## Ni2TeY2 (P-6m2, no. 187)
HISS results
N(E) within ~0.4 eV of EF: 0.596 states/eV per atom

## Li4Pt3Si (R32, no. 155), tin-on-silicon substitution, 1/4 substitution
MS0 results
N(E) within ~0.4 eV of EF: 0.256 states/eV per atom

## La2Al4Sn3Si (Amm2)
HSE06 results
N(E) within ~0.4 eV of EF: 0.477 states/eV per atom
highest phonon frequency at q = 0 for the cell used in the calculation: 351.3 cm⁻¹

## Al2N8Si3Zn3 (Pm, no. 6), carbon-on-nitrogen substitution (site 7 of 8), x_C = 12.5%
r²SCAN results
N(E) within ~0.4 eV of EF: 0.123 states/eV per atom

## HfO8RuW2 (Cmm2, no. 35)
OFR2 results
N(E) within ~0.4 eV of EF: 0.338 states/eV per atom

## CoSn2Zr6 (P-62m, no. 189), neutral zirconium-on-tin antisite, 27-atom supercell
HISS results
remark: doubtful: a missing or small moment may come from starting with too little spin, or none
N(E) within ~0.4 eV of EF: 0.697 states/eV per atom

## AlTaV (Imma, no. 74), neutral tantalum-on-vanadium antisite, 36-atom supercell
HSE06 results
N(E) within ~0.4 eV of EF: 0.549 states/eV per atom

## AgBa8Rh3 (R-3m, no. 166)
r2SCAN+SOC results
N(E) within ~0.4 eV of EF: 0.615 states/eV per atom

## PbPt5Si (P4/mmm, no. 123)
r²SCAN results
N(E) within ~0.4 eV of EF: 0.207 states/eV per atom

## IN2Sr2 (C2/c, no. 15), phosphorus-on-nitrogen substitution, 1/12 substitution
HISS results
remark: doubtful: the cells may differ in a second way, such as a distortion that only some of them made, so their differences needn't come from the stated change
N(E) within ~0.4 eV of EF: 0.057 states/eV per atom

## CoCu2Ni (P-6m2, no. 187), zinc-on-cobalt substitution, x_Zn = 12.5%
r²SCAN results
N(E) within ~0.4 eV of EF: 0.766 states/eV per atom
spin polarization near the Fermi level: -50.04 %
total magnetization of the cell: 15.22 Bohr magnetons
largest local spin magnetic moment μ_spin: 1.937 Bohr magnetons

## ZrPt5Sb (P4/mmm), Ta substituting for Zr, 1 in 4
PBEsol results
N(E) within ~0.4 eV of EF: 0.518 states/eV per atom

## Hf5N5Ti (C2/m, no. 12)
HSEsol results
N(E) within ~0.4 eV of EF: 0.318 states/eV per atom

## Ag3La4Zn (P4/mmm, no. 123), gold-on-zinc substitution, 1/4 substitution
r²SCAN results
N(E) within ~0.4 eV of EF: 0.974 states/eV per atom

## Au3Cu7 (P-1), neutral Cu vacancy (site 4 of 4), 30-atom cell
r²SCAN results
N(E) within ~0.4 eV of EF: 0.276 states/eV per atom

## Ag3Ca4Rh (R-3m, no. 166), palladium-on-rhodium substitution, 1/4 substitution
BEEF-vdW results
N(E) within ~0.4 eV of EF: 0.526 states/eV per atom